DFT results

[r²SCAN+D3(BJ)-ATM] Ba₅SrS₄O₂ [C2/m]: electron effective mass m* = 0.52 m_e
[r2SCAN] NaRuPb₂O₆(001) surface [P2₁/c], 8.1-Å-thick slab (remark: doubtful: the cells may differ in a second way, such as a distortion that only some of them made, so their differences needn't come from the stated change): density of states within about 0.2 eV of the Fermi energy = 0.114 states/eV per atom, electron spin polarization in an energy window around EF = -40.70 %, maximum spin magnetic moment on a single atom = 0.718 Bohr magnetons
[optB88-vdW] GeAs2Te4 [R-3m], In substituting for Ge, 1 in 4 (remark: doubtful: it includes the strain energy of another functional's geometry): energy of substitution = -0.28 eV
[LDA] Fe₃Al [Fm3̄m], Ca substitutional on Fe (next to 4 Al and 4 Fe), 1 of 24 replaced: density of states within about 0.4 eV of the Fermi energy = 1.124 states/eV per atom, electron spin polarization in an energy window around EF = -15.28 %, net spin magnetic moment per cell = 42.03 Bohr magnetons, maximum spin magnetic moment on a single atom = 2.263 Bohr magnetons
[r2SCAN] MgCrGaS₄ [Imma], neutral missing Mg atom, 28-atom supercell, elemental reference states: E_form = 5.15 eV
[mBEEF] Hf₃RhCu₂Al₃ [P31m], Ru substitutional on Rh, 1 of 6 replaced: density of states within about 0.4 eV of the Fermi energy = 0.648 states/eV per atom
[r²SCAN+rVV10] Mo₂S₂SeTe, As substitutional on S (site 2 of 2) in a sheet, 12.5% As doping (remark: doubtful): valence band maximum below the vacuum level = 5.26 eV
[r2SCAN] double perovskite Ca₂AlNbO₆, neutral missing O atom (site 1 of 3), 40-atom supercell, elemental reference states: E_form = 6.93 eV
[PBEsol] ScHfZr6 [P-6m2], W substituting for Zr (site 1 of 2), 1 in 18: density of states within about 0.4 eV of the Fermi energy = 1.047 states/eV per atom
[PBEsol] In6AlN7 [R3m]: formation energy per atom = -0.14 eV/atom
[r²SCAN+SOC] BaCuSn(010) surface [C2/m], 4.4-Å-thick slab: vacuum work function = 2.39 eV
[r2SCAN] Pd₂NiTe₂ [Ibam]: atomic volume = 18.7 A^3/atom
[PET-OMat-S (machine-learned potential)] ordered In₀.₆₂₅Al₀.₃₇₅N [Pm], neutral In on the Al site (site 2 of 2), 32-atom supercell, elemental reference states: E_form = 3.24 eV
[r2SCAN] Y₆Zn₅Sn [C2/m], In substitutional on Zn (site 2 of 3), 1 of 10 replaced: energy of substitution = -0.47 eV
[r2SCAN] La₂Fe₂In [P4/mbm], Ag substitutional on In, 1 of 6 replaced: energy of substitution = 1.03 eV
[HSE06] In₂Al₃PAs₄ [R3m], neutral missing Al atom (next to 3 As and 1 P), cell size N_atoms = 40 (remark: doubtful: the moment doesn't fit the electron count, so bands are partly filled on this k-mesh): calculated maximum bandgap in the neighbourhood of the Fermi energy = 0.524 eV, calculated E_LUMO − E_HOMO = 0.000 eV, net spin magnetic moment per cell = 2 Bohr magnetons, maximum spin magnetic moment on a single atom = 0.309 Bohr magnetons
[HSE12] ordered Cd₀.₅Zn₀.₅O [Cmc2₁]: calculated band gap Eg = 1.78 eV
[HSE06] CaMn₄Ge₆(001) surface [I4̄2m], 8.7-Å-thick slab: density of states within about 0.2 eV of the Fermi energy = 0.380 states/eV per atom, electron spin polarization in an energy window around EF = -34.64 %, maximum spin magnetic moment on a single atom = 3.535 Bohr magnetons
[PET-OMat-S (machine-learned potential)] ScNi2Si [P63/mmc], neutral Ni vacancy, 32-atom cell, from the pure elements: E_form = 1.46 eV
[PBEsol] Sr₈BiSb₅ [I4̄], neutral interstitial O atom, cell size N_atoms = 28: density of states within about 0.4 eV of the Fermi energy = 0.542 states/eV per atom
[LDA] InAlN2 [R3m], neutral N vacancy (next to 4 In), 32-atom cell (remark: doubtful): net spin magnetic moment per cell = 0.051 Bohr magnetons, maximum spin magnetic moment on a single atom = 0.005 Bohr magnetons
[r2SCAN] FeCo₂ [P4/mmm], neutral Co on the Fe site, Fe-rich environment, 24 atoms per supercell: E_form = 0.64 eV
[HSE06] Cs₂PbBrI₃(100) surface [Immm], 8.8-Å-thick slab: EA = 2.91 eV
[r2SCAN] Zn₃SSe₂(010) surface [Cc], 17.6-Å-thick slab: EA = 3.70 eV
[r2SCAN] Ti5Cr [Cmmm], (100) surface, 4.5 Å film: specific surface energy = 1.97 J/m²
[HSE06] chalcopyrite AgInTe₂, Sc substitutional on In, 1 of 8 replaced: calculated maximum bandgap in the neighbourhood of the Fermi energy = 1.197 eV, calculated E_LUMO − E_HOMO = 1.197 eV; vs measured: undoped AgInTe2 (chalcopyrite, I-42d): band gap = 0.96 eV
[r2SCAN] ScTi₅Co₆(001) surface [Immm], 18.9-Å-thick slab (remark: doubtful): specific surface energy = 2.43 J/m²
[PBEsol] Sr₄Pd₈Bi₃Sb [Fmm2]: formation energy per atom = -0.63 eV/atom
[LDA] Cr₃Ni₃C₂N₂ [Cm]: calculated band gap Eg = 0.00 eV
[PBEsol] Ti6HfCN6 [R3m]: density of states within about 0.4 eV of the Fermi energy = 0.376 states/eV per atom, G_VRH = 198.4 GPa, Hill-averaged Young's modulus = 484.3 GPa, elastic tensor component C11 = 543.0 GPa, elastic tensor component C12 = 147.1 GPa, elastic tensor component C13 = 176.2 GPa
[r2SCAN] Hf3Zr9O4 [R32], neutral O vacancy (next to 3 Hf and 3 Zr), 32-atom cell: density of states within about 0.4 eV of the Fermi energy = 0.574 states/eV per atom
[HSE03] Y2Ni2Te [P-6m2]: calculated band gap Eg = 0.00 eV